First-principles data

Within r2SCAN+U+rVV10, RhCu₅Br₁₂ (C2/m) is found to have a Bader partial charge averaged over Cu sites of 0.77 e, a Bader partial charge averaged over Rh sites of 0.72 e and a Bader partial charge averaged over Br sites of -0.38 e. MgIn2 (C2/m) was studied in DFT-r2SCAN, where its Bader partial charge averaged over Mg sites equals 1.38 e and its Bader partial charge averaged over In sites equals -0.69 e. Mn₅CrTi₂B₂ (P4/mbm) was studied in DFT-r2SCAN, where its Bader partial charge averaged over Ti sites equals 1.36 e, its Bader partial charge averaged over Cr sites equals 0.08 e, its Bader partial charge averaged over Mn sites equals -0.11 e and its Bader partial charge averaged over B sites equals -1.13 e. Within DFT-r2SCAN, DyAg2In (Fm-3m) is found to have a Bader partial charge averaged over Dy sites of 1.55 e, a Bader partial charge averaged over Ag sites of -0.73 e and a Bader partial charge averaged over In sites of -0.09 e. W₂InRbO₈ (P3̄m1) was studied in DFT-r2SCAN, where its Bader partial charge averaged over Rb sites equals 0.90 e, its Bader partial charge averaged over In sites equals 2.15 e, its Bader partial charge averaged over W sites equals 2.97 e and its Bader partial charge averaged over O sites equals -1.12 e. TiW (P21/m) was studied in DFT-r2SCAN, where its Bader partial charge averaged over Ti sites equals 1.03 e and its Bader partial charge averaged over W sites equals -1.03 e. Np₂CdF₁₁ (Ibam) was studied in r2SCAN+U, where its Bader partial charge averaged over Cd sites equals 1.61 e, its Bader partial charge averaged over Np sites equals 2.99 e and its Bader partial charge averaged over F sites equals -0.69 e. Cu₂O₃ (R3̄c) was studied in DFT-r2SCAN, where its Bader partial charge averaged over Cu sites equals 1.44 e and its Bader partial charge averaged over O sites equals -0.96 e. BaCuC₂O₆ (P1̄) was studied in r2SCAN+U, where its Bader partial charge averaged over Ba sites equals 1.70 e, its Bader partial charge averaged over Cu sites equals 1.31 e, its Bader partial charge averaged over C sites equals 2.35 e and its Bader partial charge averaged over O sites equals -1.29 e. MnCa₂As₂ (Ibam) was studied in DFT-r2SCAN, where its Bader partial charge averaged over Ca sites equals 1.43 e, its Bader partial charge averaged over Mn sites equals 0.66 e and its Bader partial charge averaged over As sites equals -1.76 e. Pt2Au3Zn4 (C2/m) was studied in DFT-r2SCAN, where its Bader partial charge averaged over Pt sites equals -0.66 e, its Bader partial charge averaged over Au sites equals -0.42 e and its Bader partial charge averaged over Zn sites equals 0.65 e. Within DFT-r2SCAN, Sn₂CuBaS₄ (Cmcm) is found to have a Bader partial charge averaged over Ba sites of 1.48 e, a Bader partial charge averaged over Cu sites of 0.48 e, a Bader partial charge averaged over Sn sites of 1.20 e and a Bader partial charge averaged over S sites of -1.09 e. Within DFT-r2SCAN, Al₂DySi₂ (P3̄m1) is found to have a Bader partial charge averaged over Dy sites of 1.52 e, a Bader partial charge averaged over Al sites of 1.82 e and a Bader partial charge averaged over Si sites of -2.58 e. Within DFT-r2SCAN, AcNaO₂ (I4₁/amd) is found to have a Bader partial charge averaged over Na sites of 0.86 e, a Bader partial charge averaged over Ac sites of 2.18 e and a Bader partial charge averaged over O sites of -1.52 e. Within r2SCAN+rVV10, C₁₆H₁₄CaN₂O₄ (C2/c) is found to have a Bader partial charge averaged over Ca sites of 1.65 e, a Bader partial charge averaged over C sites of 0.33 e, a Bader partial charge averaged over O sites of -1.31 e, a Bader partial charge averaged over N sites of -1.32 e and a Bader partial charge averaged over H sites of 0.06 e. Within r2SCAN+rVV10, Ag5PTe6 (C2/m) is found to have a Bader partial charge averaged over Ag sites of 0.17 e, a Bader partial charge averaged over P sites of -0.06 e and a Bader partial charge averaged over Te sites of -0.13 e.